Computed values

When Y$_4$MgZn$_2$Ga intermetallic (No. 166) is calculated with r2SCAN, the nearest neighbours (Y–Ga) is 3.00 Å, the nearest neighbours (Y–Zn) is 3.02 Å and the nearest neighbours (Y–Mg) is 3.19 Å.

We ran r2SCAN shifted to the HSE06 gap + SOC on the sodium barium iridium fluoride NaBaIrF$_6$ (No. 149) and found that its refractive index at 589 nm (across c) is 1.51 and its refractive index at 589 nm (along c) is 1.52.

We ran r2SCAN+rVV10 shifted to the HSE06 gap on RbKSiTeS$_2$ (No. 12) and found that its refractive index at 589 nm (along b) is 1.95, its refractive index at 589 nm (at 23° from c) is 2.06 and its refractive index at 589 nm (at 15° from a) is 2.19.

When the titanium cobalt iridium arsenide Ti$_2$CoIrAs$_2$ (No. 6) is calculated with r2SCAN, the mean Bader basin volume (Ti) is 10.1 Å³, the mean Bader basin volume (Co) is 13.9 Å³, the mean Bader basin volume (Ir) is 21.4 Å³ and the mean Bader basin volume (As) is 19.6 Å³.